* amorphous InGaZnO4, reaction In-O + NH3 → In-NH2 + H-O of one molecule with one In-O bond, at one 2.27 Å bond picked for a low product, with the attacked In bonded to 5 O, and the leaving O to 1 Ga, 2 Zn and 1 In at angles of 90°, 95° and 118° to the bond, in the product: r²SCAN+rVV10 (remark: a learned potential made the glass; other bonds change too; the attacked bond doesn't fully break) distance from the attacked In to the leaving O 2.39 Å, distance from the attacked In to the molecule's N 2.27 Å, distance from the molecule's N to the transferred H 4.20 Å, distance from the leaving O to the transferred H 1.02 Å